Simulation summary

r²SCAN gives TaCrN(10-10) (space group P31m) (8.7 Å slab) (remark: doubtful) an average nearest-neighbor distance ⟨dNN⟩ of 1.993 Å, a film thickness measured between the outermost atomic centers of 7.459 Å and a minimum nearest-neighbour distance of 1.900 Å. r²SCAN+D3(BJ) predicts that MoWVReS8 (space group Cm) has a volume per atom of 17.6 Å³ per atom. HSE06 gives CaPd2Sn(10-10) (space group P63/mmc) (11.8 Å slab) a computed energy gap of 0.00 eV. HLE17 predicts that a sheet of HfSnS4 (space group C2/c) (2 layers) has a computed energy gap of 1.38 eV. HSE06+D3(BJ) gives Se substituting for Br in TiOBr (space group Pmmn) (1-in-8 replacement) (remark: doubtful: the cells may differ in a second way, such as a distortion that only some of them made, so their differences needn't come from the stated change) a substitutional energy of 0.47 eV. r²SCAN gives the (100) surface of MgSc2Pt2 (space group P4/mbm) (3.7 Å film) a computed energy gap of 0.00 eV. MACE-MPA-0 (machine-learned potential) gives Ru3Co3Rh2 (space group Pmm2) a volume per atom of 12.9 Å³ per atom. r²SCAN predicts that CaCu2GaGe (space group Imm2) has a ΔEf of -0.34 eV atom⁻¹. MS1 predicts that the (100) surface of YPdAuAg (space group I-4m2) (6.2 Å film) has a DOS near EF (about ±0.2 eV) of 0.716 states/eV per atom. vdW-DF3-opt2 predicts that Ni substituting for Co in Sc2CoAl3 (space group P63/mmc) (16.7% Ni-doped) has a DOS near EF (about ±0.4 eV) of 0.774 states/eV per atom. HISS predicts that La substituting for Ba in Ba3Pt4Sn4 (space group I-42m) (1-in-9 replacement) has a DOS near EF (about ±0.4 eV) of 0.506 states/eV per atom. r²SCAN gives V4W3Mn(110) (space group P4/mmm) (4.2 Å slab) an average nearest-neighbor distance ⟨dNN⟩ of 2.407 Å, a film thickness measured between the outermost atomic centers of 2.046 Å and a minimum nearest-neighbour distance of 2.234 Å. r²SCAN gives W substituting for Ba in Ba2BiTaO6 (space group R-3) (1 in 6) a substitutional energy of 7.16 eV. r²SCAN predicts that Bi substituting for Te (site 2 of 7) in Cd2Hg2Zn3Te7 (space group Cm) (1-in-21 replacement) has an a-axis lattice constant of 7.780 Å, a unit-cell parameter b of 4.493 Å, a c lattice constant of 26.11 Å, an average nearest-neighbor distance at the 4-coordinate dopant site of 2.813 Å and a volumetric strain based on volume per atom of 0.157 %. HSE06 predicts that RhAl2 (space group P-62m) has a DOS near EF (about ±0.2 eV) of 0.213 states/eV per atom. vdW-DF3-opt1 gives neutral B at an interstitial site in Pt8PdCu2 (space group P-1) (periodic cell with 33 atoms) a DOS near EF (about ±0.4 eV) of 1.073 states/eV per atom. PBEsol gives Ba substituting for La (12-fold site) in La2Sn5 (space group P2/m) (1-in-8 replacement) (remark: doubtful) a substitutional energy of 0.92 eV. HSE06 predicts that Cd2ZnS2Te(100) (space group Imm2) (6.2 Å slab) (remark: doubtful: the cells may differ in a second way, such as a distortion that only some of them made, so their differences needn't come from the stated change) has an E_vac − E_CBM of 3.58 eV. HSE06 predicts that La4YSe5(001) (space group I4/m) (6.0 Å slab) has a DOS near EF (about ±0.2 eV) of 0.322 states/eV per atom. HSE06 gives TaCu2(11-20) (space group P6/mmm) (4.2 Å slab) a computed energy gap of 0.00 eV. HSE06 predicts that Pb substituting for Sn in Cu2ZnSnSSe3 (space group P1) (1 in 4) (remark: doubtful: it includes the strain energy of another functional's geometry) has a substitutional energy of 0.92 eV. PET-OMat-S (machine-learned potential) predicts that SrLaTeSe (space group R3m) has a compression modulus of 47 GPa. r²SCAN predicts that a neutral Mg vacancy (next to 4 Pd) in Mg4Pd2Sn5 (space group P2/m) (33-atom cell) has a DOS near EF (about ±0.4 eV) of 0.360 states/eV per atom. r²SCAN+rVV10 gives a neutral Li interstitial in Li2NiCuO4 (space group P2/m) (32-atom cell) a DOS near EF (about ±0.4 eV) of 0.224 states/eV per atom. HSE06 gives a neutral O vacancy in CdO (space group Pm-3n) (24-atom cell) a computed widest gap in the density of states around EF of 1.970 eV and a computed electronic gap between occupied and empty levels of 1.970 eV. Measurements on undoped CdO (Fm-3m) find an optical gap of 2.5 eV (direct). r²SCANh gives Ge substituting for Zn in Ba2ZnO3 (space group C2/c) (1-in-4 replacement) a computed widest gap in the density of states around EF of 3.162 eV and a computed electronic gap between occupied and empty levels of 3.162 eV. MACE-MPA-0 (machine-learned potential) predicts that BaGeOsO6 (space group P312) has a GH of 32.99 GPa, a Young's modulus E in the Hill approximation of 87.61 GPa, an elastic constant C11 of 170.5 GPa, an elastic constant C12 of 80.52 GPa, an elastic constant C13 of 49.70 GPa and an elastic constant C33 of 101.9 GPa. PBEsol gives a neutral V vacancy in TiNbV (space group P4/nmm) (24-atom cell, from the pure elements) an E_f of 2.37 eV. PBEsol gives Ge substituting for Ga in SrIn6Ga2 (space group P4/mmm) (1-in-8 replacement) a substitutional energy of 0.08 eV. PBEsol gives HfIn7Bi8 (space group C2) (closely spaced impurity pair) (remark: doubtful) a binding energy Eb of the defect pair (negative for attraction) of -0.272 eV. r²SCAN predicts that Rh2WO6(001) (space group P42/mnm) (13.5 Å slab) (remark: doubtful: the gap is so narrow that the bands may be crossed or inverted) has a computed energy gap of 0.03 eV. r²SCAN predicts that Cu5SbAs2Se8 (space group P1) (pair in the middle configuration) has an a-axis lattice constant of 7.846 Å, a unit-cell parameter b of 7.824 Å, a c lattice constant of 12.51 Å and a d_min(Sb–Sb) of 4.924 Å.